Calculated properties

## rhombohedral zinc telluride (R3m)
revTPSS results
computed electronic band gap: 1.39 eV
measured: ZnTe (F-43m): band gap 2.28 eV (298 K)

## Al4B2N4AsP (Cm)
DFT (r2SCAN) results
orientationally averaged effective hole mass (harmonic average): 0.403 m_e

## Zr4Ir2Co (R-3m), at 4 GPa
DFT (PBEsol) results
volume per atom: 18.3 Å³/atom

## NaClF (I4/mmm), -1.6% biaxial strain in the (110) plane
hybrid DFT (HSE06) results
volume per atom: 17.5 Å³/atom

## trigonal VSi₂C₃ (P3m1), at 6 GPa
DFT (PBEsol) results
volume per atom: 10.4 Å³/atom

## Ta3Co4Ge4 (Immm)
PET-OMat-S (machine-learned potential) results
volume per atom: 14.0 Å³/atom

## monoclinic Y₆ScGaN₈ (P2/m), (001)-plane biaxial strain: -1.5%
MACE-MPA-0 (machine-learned potential) results
volume per atom: 13.5 Å³/atom

## r-boron nitride, at 3 GPa
rVV10 results
conduction-band effective mass: 0.49 m_e

## orthorhombic Sc₃HfCo₄ (Pmmm), ferromagnetically ordered
GAM results
density of states within about 0.4 eV of the Fermi energy: 0.524 states/eV per atom
degree of spin polarisation around EF: 21.10 %
largest atomic spin magnetic moment: 0.769 μ_B

## tetragonal Fe₄CoGa₅ (P4/mmm)
SevenNet-l3i5 (machine-learned potential) results
ΔEf: -0.18 eV per atom

## Ti2S3Te (P3m1), at 6 GPa
r2SCAN+rVV10 results
computed electronic band gap: 0.00 eV

## trigonal NbWMn₄ (P3̄m1), (0001)-plane biaxial strain: +3%
PET-MAD-S 1.6 (machine-learned potential) results
E_strained − E_unstrained: 20.07 meV atom⁻¹
⟨σ∥⟩ (tension positive): 7.845 GPa